| crystal | case | functional | remark | average bond length for the stretching mode [Å] |
|---|---|---|---|---|
| alpha-cristobalite SiO<sub>2</sub> (101) surface carrying 4.9 × 10¹⁴ single silanols/cm² | band of the Si-Si stretch of Si bonded to three Cl and Si (mixed with the symmetric Si-Cl stretch of Cl bonded to Si; one mode per cell) at the reacting site after the step O-SiMe3* + Si2Cl6 → O-Si(SiCl3)Cl2* + SiMe3Cl (earlier: SiMe3(NMe2) binds at O-H and loses NMe2 as HNMe2; SiCl3 = trichlorosilyl), 1.6 nm² cell | rev-vdW-DF2 | the product may have lower forms | 2.336 |